binary-encounter-Bethe (BEB) theory on G0W0 levels//ωB97X-D3(BJ) gives gaseous Te(iPr)Cl (name: chloro(isopropyl)tellurium) (remark: not checked against measurements) a total electron-impact ionization cross section at 10 eV of 0.641 Å², a total electron-impact ionization cross section at 12 eV of 1.53 Å², a total electron-impact ionization cross section at 15 eV of 3.85 Å², a total electron-impact ionization cross section at 20 eV of 8.02 Å², a total electron-impact ionization cross section at 30 eV of 13.6 Å² and a total electron-impact ionization cross section at 50 eV of 17.4 Å². binary-encounter-Bethe (BEB) theory on G0W0 levels//ωB97X-D3(BJ) predicts that gaseous Si(SH)3 (name: tris(sulfanyl)silicon) (remark: not checked against measurements) has a total electron-impact ionization cross section at 10 eV of 0.308 Å², a total electron-impact ionization cross section at 12 eV of 1.43 Å², a total electron-impact ionization cross section at 15 eV of 3.97 Å², a total electron-impact ionization cross section at 20 eV of 8.12 Å², a total electron-impact ionization cross section at 30 eV of 13.2 Å² and a total electron-impact ionization cross section at 50 eV of 16.3 Å².